First-principles data

compound, symmetry, system, functional, remark, result, observed
Ag, -, -, WC, -, density of states within about 0.4 eV of the Fermi level 0.264 states/eV per atom, -
TiMoCN, P3, "Va_C⁰ center, 36-atom cell, from the pure elements", r2SCAN+SOC, doubtful: it includes the strain energy of another functional's geometry, defect formation energy -0.25 eV, -
TaSe2, Cm, -, rVV10, -, density of states within about 0.4 eV of the Fermi level 0.679 states/eV per atom, -
Cu2GeSe3, P31m, "Va_Ge⁰ center, 36-atom cell", HSE, -, density of states within about 0.4 eV of the Fermi level 0.295 states/eV per atom, -
ordered Mg0.2Zn0.8O, Immm, -, r2SCAN+D3(BJ), doubtful, hole mass (harmonic mean over directions) 1.031 m_e, -
IrIn2BiO8, Cmmm, -, r²SCAN, not the ground state, volume 12.7 Å³ per atom, -
Na2Ba2UO2S4, P-1, "Cl_O center, 1 in 6", HSE, -, theoretical gap between filled and empty levels 2.530 eV; net spin moment of the cell 1 μB; largest spin moment on one atom 1.165 μB, -
SrAu2AgAl2(10-10) surface, P-3m1, 11.5 Å film, TM, -, work function 4.24 eV, -
TlAu3O6, C2/m, "two-dimensional (2D) nanosheet, 2 layers", HISS, -, ionization potential 8.18 eV, -
Sc3Ni8Sn, Cm, -, HISS, -, density of states within about 0.4 eV of the Fermi level 0.530 states/eV per atom, -
Ru2SnPb3, Fmm2, -, SevenNet-l3i5 (machine-learned potential), -, transverse speed of sound in a polycrystal 1.260 km/s; elastic Debye temperature 151.3 K, -
Ag2SnSe2Te, Cm, "As substituting for Te, 1 in 6", r²SCAN, -, lattice constant a 7.556 Å; lattice constant b 12.85 Å; lattice constant c 7.232 Å; mean distance from the doped site to its 4 nearest neighbours 2.595 Å; change in volume per atom -1.708 %, -
FePt2Ni6(001) surface, C2/m, 7.2 Å film, GGA-PBEsol, -, density of states within about 0.2 eV of the Fermi level 1.268 states/eV per atom; spin polarisation near the Fermi level -64.80 %; largest spin moment on one atom 2.876 μB, -
MnCr2SnO6, R3, "Fe_Cr center (site 2 of 2), 1 in 8", WC, -, net spin moment of the cell 6 μB; largest spin moment on one atom 4.331 μB, -
Ti4Mo3(10-11) surface, R-3m, 11.3 Å film, r²SCAN, -, mean distance to the nearest neighbour 2.632 Å; distance between the film's outermost nuclei 10.59 Å; shortest distance between two atoms 2.505 Å, -
Sr3Zn6Al3SiGe2, C2, -, r²SCAN, -, mean distance from Si to its 5 nearest neighbours 2.579 Å; mean distance from Ge to its 5 nearest neighbours 2.625 Å, -
AgCu5Zn4(110) surface, P4/mmm, 6.2 Å film, HSE, "doubtful: the cells may differ in a second way, such as a distortion that only some of them made, so their differences needn't come from the stated change", work function 4.53 eV, -
RbKAuP, Ama2, -, HSE, -, theoretical widest gap near the Fermi level 1.518 eV; theoretical gap between filled and empty levels 1.518 eV, -
UGeTe(100) surface, I4/mmm, 4.1 Å film, r²SCAN, doubtful: it includes the strain energy of another functional's geometry, surface energy 0.67 J/m², -
MgAuF5, P-1, "Va_F⁰ center (site 2 of 3), 28-atom cell, from the pure elements", SevenNet-0 (machine-learned potential), -, defect formation energy 2.14 eV, -
tetragonal SiS2, -, "Ru_Si center, 1 in 8", OFR2, -, median energy of the optical transitions 5.375 eV, -
Zr2In, C2/m, -, r²SCAN, -, shortest distance between two atoms 3.079 Å, -
InGaAs2, Pmc21, "neutral Ga vacancy, 32-atom cell", HSE, -, theoretical widest gap near the Fermi level 0.620 eV; theoretical gap between filled and empty levels 0.000 eV, "Ga0.5In0.5As (alloy, F-43m): band gap 0.72 eV (polycrystal, 300 K, direct, n = 5e16 to 2.5e18 cm-3, photoconductivity)"
Y2MnS4, I41/amd, -, PBEsol+SOC, -, "largest spin moment on one atom 4.286 μB; largest orbital moment on one atom, in size 0.003 μB", -